Relaxed structures from a DFT study of an O vacancy near the interface of Al2O3 on In-terminated InP(001)

They can include metastable forms and reference structures, such as a clean host or a free molecule. Learned potentials proposed many of the starting structures, and made any amorphous part.

A periodic cell (Al116H4In112O195P96), relaxed in HSE06:
523
Lattice="11.8136 11.8136 0 -11.8136 11.8136 0 0.3338 0.4991 31.6408" pbc="T T T"
In -5.366 5.7 0.032
In -5.383 17.513 0.021
O -3.949 10.833 0.083
O 7.885 10.833 0.113
In -11.305 11.948 0.081
In 0.49 11.938 0.082
In -2.815 3.055 0.161
In 2.762 3.312 0.224
In -0.328 6.327 0.18
In -2.837 14.873 0.167
In 2.739 15.129 0.242
In -0.321 18.12 0.189
In -5.75 11.85 0.409
In 6.079 11.844 0.442
In -2.907 9.233 0.887
In 8.919 9.225 0.91
In -8.875 9.103 0.999
In 2.926 9.1 0.998
P 4.518 4.741 1.568
P 4.517 16.556 1.565
P -1.517 4.654 1.699
P -4.407 13.58 1.704
P 7.424 13.588 1.708
P -1.529 16.461 1.707
P 1.55 1.715 1.815
P -4.491 7.483 1.776
P 7.318 7.478 1.773
P 1.531 13.522 1.824
P 1.367 19.237 1.848
P 1.358 7.423 1.853
P -1.193 10.769 1.865
P 10.641 10.768 1.865
P -7.254 10.642 2.042
P 4.549 10.636 2.044
In 5.903 15.082 3.148
In 0.019 3.2 3.18
In 3.063 6.075 3.218
In -2.855 12.12 3.212
In 8.974 12.118 3.206
In 0.006 15.009 3.193
In -5.915 15.078 3.154
In 3.067 17.891 3.221
In -2.958 6.095 3.257
In 0.037 9.115 3.318
In -2.967 17.906 3.263
In 0.048 20.925 3.322
In -5.831 8.991 3.366
In 5.977 8.985 3.363
In -8.835 12.146 3.38
In 2.971 12.147 3.382
P -1.437 1.779 4.739
P -4.429 4.645 4.734
P 1.547 4.625 4.682
P -1.454 7.587 4.718
P -4.316 10.572 4.691
P 7.503 10.568 4.674
P -7.28 13.593 4.747
P 4.535 13.595 4.737
P 1.544 16.441 4.683
P -4.433 16.453 4.742
P -1.452 19.397 4.716
P -7.388 7.59 4.779
P 4.422 7.585 4.777
P -10.258 10.566 4.789
P 1.547 10.565 4.787
P -1.45 13.589 4.751
In 0.034 0.259 6.188
In -2.923 3.208 6.215
In 3.002 3.195 6.216
In -5.864 6.131 6.223
In 0.074 6.126 6.156
In 5.941 6.127 6.227
In -2.889 9.092 6.204
In 8.926 9.093 6.196
In -5.818 12.043 6.174
In 6.001 12.042 6.151
In 0.028 12.067 6.194
In -2.933 15.018 6.232
In 3.006 15.01 6.211
In 0.075 17.941 6.163
In -8.806 9.106 6.266
In 3 9.1 6.26
P 1.524 1.715 7.678
P -1.416 4.679 7.659
P 4.464 4.664 7.701
P -4.384 7.629 7.676
P 1.51 7.603 7.679
P 7.429 7.632 7.667
P -7.305 10.593 7.686
P -1.427 10.573 7.677
P 4.516 10.592 7.659
P 10.389 10.577 7.667
P -4.383 13.515 7.699
P 1.53 13.525 7.672
P 7.439 13.514 7.671
P -1.416 16.493 7.666
P 4.474 16.477 7.694
P 1.515 19.422 7.684
In 0.043 3.196 9.147
In -2.883 6.158 9.135
In 0.035 9.082 9.146
In 5.959 9.107 9.148
In 8.915 12.047 9.147
In 3.022 12.05 9.133
In 0.05 15.003 9.142
In 5.97 14.999 9.141
In -2.891 17.976 9.133
In 0.04 20.913 9.143
In 2.989 6.141 9.159
In -5.85 9.103 9.165
In -2.899 12.038 9.165
In -8.808 12.06 9.153
In -5.866 15.001 9.163
In 3.006 17.959 9.153
P -1.428 1.712 10.621
P -4.356 4.673 10.6
P 1.492 4.694 10.632
P -7.318 7.6 10.628
P -1.427 7.614 10.645
P 4.484 7.614 10.611
P -4.376 10.569 10.645
P 1.532 10.563 10.587
P 7.443 10.57 10.623
P -7.349 13.542 10.639
P -1.41 13.518 10.623
P 4.497 13.528 10.613
P -4.372 16.504 10.602
P 1.515 16.498 10.617
P -1.419 19.434 10.631
P 1.504 22.398 10.613
In 3.013 15.025 12.049
In 2.976 20.892 12.045
In -2.878 3.219 12.088
In 2.968 3.216 12.087
In -5.804 6.144 12.104
In 5.976 6.163 12.099
In -2.915 9.074 12.12
In 2.966 9.059 12.057
In 8.905 9.084 12.095
In 0.065 12.017 12.086
In 11.841 12.047 12.118
In -5.838 12.083 12.1
In 5.995 12.076 12.089
In -2.891 15.027 12.061
In 0.052 17.96 12.12
In 0.036 6.149 12.154
P 4.465 4.697 13.537
P 4.479 10.537 13.458
P -7.362 10.554 13.468
P -4.36 13.598 13.544
P 1.543 13.551 13.506
P 4.518 16.456 13.541
P 1.452 1.786 13.558
P -1.435 4.66 13.638
P -4.343 7.581 13.635
P 7.485 7.593 13.607
P 1.501 7.654 13.628
P -1.43 10.554 13.561
P 10.342 10.558 13.591
P 7.478 13.567 13.564
P -1.412 16.462 13.586
P 1.52 19.456 13.595
In 3.036 12.039 14.888
In -8.799 12.101 14.875
In 2.986 6.121 15.033
In -5.826 9.194 14.97
In 5.993 9.166 14.957
In -2.889 12.086 14.994
In 0.044 14.944 15.039
In -5.923 15.006 15.021
In 3.071 17.968 14.974
In -0.068 9.052 15.122
In 8.934 12.105 15.076
In 5.965 14.989 15.056
In -2.881 17.883 15.114
In -0.046 20.859 15.077
In 0.005 3.195 15.167
In -2.877 6.099 15.178
P 4.587 7.601 16.43
P -4.519 10.809 16.392
P 1.399 10.769 16.37
P 4.682 13.24 16.423
P -7.201 13.314 16.377
P 1.682 16.378 16.41
P 1.399 22.555 16.361
P 7.305 10.742 16.472
P 4.555 19.441 16.462
P 1.531 4.716 16.594
P -1.391 13.489 16.557
P -4.4 16.409 16.589
P 7.411 16.396 16.642
P 10.425 13.446 16.68
P -1.324 19.241 16.675
P -1.367 7.495 16.755
In 2.937 9.127 17.441
In 2.81 20.865 17.514
In 8.832 9.09 17.573
In -3.087 9.157 17.564
In -8.804 14.734 17.598
In 3.098 14.673 17.653
In 6.323 6.448 17.919
In -5.56 6.424 17.966
In 0.287 12.317 18.141
In -2.835 14.942 18.091
In 0.494 17.751 18.13
In -11.456 12.193 18.224
In 8.819 14.782 18.152
In 0.425 6.196 18.442
O 1.45 7.979 18.359
O 1.41 19.559 18.412
In 6.046 12.137 18.458
O -4.599 8.104 18.574
O 7.289 8.099 18.611
In -5.686 12.222 18.578
O 1.554 1.978 18.837
O 1.473 13.918 18.762
H -1.921 16.158 18.957
O -3.769 13.436 19.142
O 7.748 13.204 19.156
O -7.492 15.11 19.213
O 4.426 15.121 19.173
H -2.249 4.029 19.296
O 2.649 10.156 19.302
O -9.43 10 19.366
O -3.325 10.192 19.442
O 8.562 10.226 19.382
O 3.303 6.04 19.657
Al 1.269 9.027 19.742
O 3.42 17.816 19.728
O 5.588 10.243 19.8
O 4.299 12.495 19.757
O 0.663 4.596 19.902
Al 7.084 9.288 19.918
O 0.665 16.523 19.886
O -5.806 17.661 19.932
Al 1.063 20.458 19.87
Al 4.519 4.881 19.963
Al -4.834 9.183 19.968
O -0.441 9.364 20.004
O -0.328 11.806 20.045
Al 4.605 16.612 20.029
O 6.086 17.596 19.99
O -0.596 21.099 19.989
O 11.485 11.749 20.119
Al 1.094 2.921 20.249
O -6.552 9.575 20.164
Al 1.101 14.816 20.22
Al -1.785 10.664 20.323
Al 10.017 10.672 20.338
Al 3.936 10.849 20.317
O -0.146 6.96 20.611
Al -8.181 9.85 20.607
Al 4.356 14.037 20.758
Al -3.785 13.309 20.904
Al -7.431 14.313 20.869
O 0.195 19.021 20.861
O -0.436 2.459 21.003
Al 7.92 13.225 20.969
O -0.404 14.322 21.002
Al 3.016 6.83 21.149
O 2.21 8.352 21.099
O 6.218 13.98 21.142
O -5.555 14.141 21.068
O 2.56 14.784 21.222
Al 3.153 18.588 21.221
O 2.494 20.222 21.177
O 2.538 2.94 21.305
O -2.276 12.289 21.341
O 9.486 12.279 21.349
Al 0.365 5.507 21.374
O -4.582 8.129 21.407
O 7.096 8.239 21.395
Al 0.486 17.414 21.393
Al 6.128 6.715 21.519
Al -0.878 8.364 21.511
Al -5.599 6.67 21.566
O 4.729 15.812 21.619
O -7.184 15.96 21.592
Al -0.944 20.245 21.598
O -2.253 9.6 21.672
O 9.475 9.649 21.709
O -3.237 14.941 21.715
O 8.493 14.863 21.707
Al -0.451 12.617 21.754
Al 11.32 12.598 21.796
O 3.144 10.659 21.989
O -4.507 12.019 22.049
Al -1.596 3.249 22.127
O 2.021 5.682 22.131
O 4.478 6.928 22.138
O 7.259 11.937 22.145
O -7.518 12.924 22.058
Al -1.511 15.13 22.147
Al -4.981 15.513 22.136
O -8.727 10.596 22.155
Al 6.675 15.465 22.15
O 2.129 17.465 22.17
O 4.573 18.701 22.227
O -0.955 4.889 22.392
O 4.234 12.989 22.352
O -0.884 16.79 22.352
O -10.62 12.714 22.525
O 1.21 12.739 22.543
O -4.918 17.274 22.531
Al 2.957 4.152 22.622
Al 2.119 9.272 22.629
Al 3.047 15.874 22.622
O 6.906 17.214 22.593
O -2.029 19.229 22.631
O -1.962 7.404 22.654
Al -3.359 8.566 22.703
Al 8.369 8.599 22.718
O 0.31 9.077 22.686
Al -5.868 12.884 22.716
O 0.287 20.952 22.701
Al 5.913 12.869 22.823
Al 2.069 21.062 22.81
Al -8.96 12.229 22.856
Al -2.872 11.511 22.98
Al 8.909 11.483 23.013
Al 2.813 12.139 23.005
O -0.981 11.503 23.221
O 10.801 11.482 23.257
O -0.882 2.302 23.446
O -0.863 14.179 23.475
O -5.355 14.479 23.519
O 6.457 14.463 23.589
Al -1.607 17.862 23.647
Al -1.618 6.021 23.655
O 1.53 3.747 23.782
O 2.837 8.117 23.792
O 1.577 15.542 23.782
Al 0.969 2.048 23.925
O 4.069 4.774 23.887
O -3.342 9.999 23.867
O 8.464 9.984 23.922
O 4.116 16.538 23.917
O 2.818 19.865 23.876
Al 3.759 6.585 23.994
O -4.236 7.698 24.048
Al -0.082 10.239 23.984
Al 0.984 13.858 23.963
Al 3.791 18.345 24.037
O 7.545 7.708 24.051
O -3.034 12.929 24.123
Al -0.104 22.065 24.068
O 1.748 10.345 24.243
O 8.773 12.909 24.157
Al -4.619 17.829 24.241
Al -4.623 6.007 24.282
O -8.983 13.086 24.418
O -2.923 16.998 24.418
O 1.68 22.058 24.396
O -2.919 5.196 24.481
O -5.728 12.236 24.498
O -0.157 6.364 24.61
O 6.096 12.227 24.596
O 2.744 13.042 24.553
O -0.147 18.178 24.619
Al -4.544 13.536 24.754
Al 7.278 13.527 24.81
Al 1.11 5.117 24.898
O 5.249 6.835 24.893
Al 1.13 16.906 24.899
O 5.278 18.639 24.923
Al 10.239 13.427 25.095
Al -1.584 13.458 25.094
Al 8.117 8.949 25.34
Al -3.69 8.963 25.301
Al 2.347 8.981 25.259
O 0.227 1.383 25.383
O 2.548 5.966 25.405
O -0.867 9.573 25.41
O 0.2 13.239 25.417
Al -6.836 16.418 25.393
Al 5.003 16.353 25.432
O -5.085 16.574 25.389
O 6.742 16.56 25.446
O 2.568 17.737 25.433
Al 2.331 20.718 25.363
O -0.891 21.352 25.463
O -5.514 9.561 25.596
O 6.309 9.558 25.628
O -2.412 7.6 25.783
O -2.434 19.38 25.788
Al -3.341 4.114 25.92
Al -0.505 7.774 25.888
Al -3.36 15.937 25.896
Al -0.516 19.561 25.933
O -1.646 3.295 25.985
Al -5.79 11.253 25.998
Al -8.157 13.231 26.001
O -1.671 15.135 25.994
Al -6.448 8.158 26.101
Al 5.356 8.159 26.092
Al 6.036 11.241 26.075
Al 3.646 13.204 26.078
O -7.25 14.804 26.105
O -4.056 14.302 26.201
O 4.57 14.765 26.163
O 7.781 14.295 26.252
O 1.193 8.323 26.388
O 3.676 8.753 26.372
O 3.679 20.516 26.444
O 0.988 4.284 26.466
O -2.138 12.282 26.473
O 9.695 12.267 26.499
O 0.982 16.084 26.475
O 1.173 20.076 26.483
O -7.292 11.832 26.676
O 4.529 11.816 26.759
O -3.272 9.729 26.903
O 8.545 9.711 26.938
Al -1.595 10.525 26.884
Al 10.216 10.511 26.929
Al 0.713 0.957 26.984
O 4.455 5.332 27.023
Al 0.705 12.787 27.001
O 4.465 17.12 27.052
Al 2.573 5.089 27.15
O -0.752 6.533 27.211
O 0.197 11.177 27.247
O -9.458 13.254 27.244
Al 2.578 16.874 27.174
O -0.783 18.313 27.233
Al -0.443 3.581 27.255
Al -2.515 6.637 27.252
O 6.525 7.447 27.274
O -5.293 7.452 27.289
O 2.347 13.237 27.319
Al -0.459 15.396 27.26
Al -2.546 18.441 27.273
O 0.214 22.976 27.264
O -4.933 12.084 27.36
O 6.899 12.081 27.422
O -3.238 16.852 27.442
O -3.188 5.037 27.46
Al -3.442 13.098 27.565
Al 8.391 13.097 27.6
Al 2.551 8.085 27.752
Al 2.559 19.855 27.836
Al 4.777 15.443 27.925
Al -7.046 15.453 27.876
O -0.298 1.979 28.041
O 1.89 6.425 28.122
O -0.323 13.798 28.051
O 1.891 18.194 28.165
O 3.03 3.781 28.35
Al 5.512 6.319 28.287
Al 7.627 8.849 28.29
Al -4.182 8.851 28.262
Al 5.526 18.125 28.308
O -1.033 9.418 28.414
O 3.033 15.58 28.386
O -1.03 21.232 28.446
O 4.119 7.548 28.537
Al -6.462 12.164 28.497
Al 0.239 6.124 28.571
O -5.745 9.674 28.648
Al 5.357 12.163 28.552
O -6.97 13.878 28.593
O -5.707 16.43 28.648
Al 0.229 17.921 28.587
O 4.12 19.323 28.616
O -2.997 7.469 28.67
O 6.068 9.673 28.665
O 4.851 13.876 28.656
O -3.315 14.48 28.729
O 6.133 16.426 28.671
O -3.007 19.275 28.697
O -0.166 4.419 28.831
Al 0.369 10.366 28.775
O 8.541 14.483 28.765
O -0.187 16.222 28.843
Al 0.384 22.169 28.796
O 1.96 9.526 28.856
Al -8.786 13.722 28.894
Al -3.984 16.052 28.915
Al 7.863 16.059 28.929
O 1.969 21.318 28.899
O -2.639 12.123 29.016
O 9.198 12.119 29.042
Al 3.028 13.719 28.953
O -8.159 11.927 29.276
O 3.661 11.932 29.344
Al -1.189 13.024 29.421
Al 10.65 13.029 29.423
Al -6.651 8.544 29.599
Al 5.134 8.543 29.584
Al -1.824 8.4 29.675
Al -1.824 20.205 29.699
O -0.365 7.101 29.824
O -3.355 9.543 29.759
O 8.459 9.539 29.784
O -0.367 18.91 29.833
O -0.062 11.7 29.911
O -0.04 23.516 29.919
O -5.705 7.083 29.966
O 6.061 7.072 29.957
Al -8.799 10.505 29.972
Al 2.987 10.496 29.972
Al -3.809 11.205 29.969
Al 8.024 11.207 29.999
O -5.399 12.04 29.994
O 6.429 12.03 30.035
O 1.721 2.131 30.116
Al 0.565 3.481 30.177
O 1.697 13.941 30.15
Al 0.536 15.286 30.193
O -3.709 4.818 30.639
O -3.734 16.623 30.627
O -0.916 2.482 30.727
O -7.65 9.384 30.726
O 4.125 9.358 30.718
O -0.95 14.29 30.729
H -7.537 14.844 30.85
H 4.241 14.84 30.861
O 1.285 4.716 31.199
O 1.256 16.529 31.212
O -1.449 8.459 31.425
O 2.091 10.838 31.436
O -9.682 10.866 31.437
O -1.446 20.257 31.447
